Calculated properties

| Formula | Space group | Method | Result |
|---|---|---|---|
| ZrNi8Zn3 | P3m1, No. 156 | r2SCAN meta-GGA | electronic DOS at the Fermi energy 0.87 per eV per atom |
| Ca2BiSb2 | P4/mbm, No. 127 | r²SCAN+rVV10 | number of electrons in occupied 5p states per Sb atom 4.3; antimony 5p band centre (filled states only, Fermi level at zero) -1.86 eV |
| YbMg2 | P6_3/mmc, No. 194 | r2SCAN meta-GGA | mean Bader atomic volume of ytterbium 24.0 Å3; mean Bader atomic volume of magnesium 28.2 Å3 |
| Ni2IrZn8 | C2/m, No. 12 | r2SCAN meta-GGA | atomic volume 13.0 Å³/atom |